Computed values

We ran PBEsol on HSE06 geometries on a pair made of Al-site Ca and O-site N in α-alumina (charge -1, spin 1/2, about C1 symmetry, nucleus: O with 3 Al at 1.81 to 1.93 Å and 1 Ca at 2.29 Å, 2.72 Å from the atom with the most spin) and found that its ¹⁷O isotropic hyperfine coupling constant is -3.37 MHz, its uniaxial hyperfine constant b of the oxygen-17 nucleus (A∥ = a + 2b) is -2.75 MHz, its oxygen-17 quadrupole coupling constant (QCC) is 3.13 MHz and its atomic spin population (Voronoi partitioning) is 0.015 electrons.